DFT results

We ran r2SCAN+rVV10 on a surface Si atom (bonded to 3 O, and to C of the adsorbate; 1.4 Å below the adsorbate-free surface's top heavy atom) beside reacted InMe3 (split into C2H6In (on O) and CH3 (on Si)) on surface of dried amorphous SiO2, with exposed Si atoms under strain and 1.4 free OH per square nanometre (coverage = 0.69/nm2) (remark: one small patch, and a learned potential made the glass; the surface is metastable, as it has a lower form; other products may be lower) and found that its shortest bond length Si-O is 1.62 Å, its longest bond length Si-O is 1.64 Å and its bond length Si-C (to the adsorbate) is 1.84 Å.